Simulation summary

At the DFT (PBEsol) level, Ti2CGe MAX phase (P63/mmc, hexagonal) (under uniaxial strain of +3% in the [0001] direction) shows an atomic volume of 13.2 Å3/atom.

At the DFT (PBE) level, NaAlTe2 (I4/mcm, tetragonal) (under uniaxial strain of +1.5% in the [100] direction) shows a me* of 0.30 m_0.

At the DFT (PBE) level, CaF2 (Fm-3m) (+1% biaxial strain in the (001) plane) shows an energy relative to the unstrained structure of 1.417 meV/atom and an average in-plane normal stress (+ tensile, − compressive) of 1.681 GPa.

As measured, TaN (phase not stated) has a formation enthalpy of -58.2 kcal/mol (298 K). According to DFT (PBEsol), TaN (P63/mmc) has an enthalpy of formation of -1.12 eV atom⁻¹.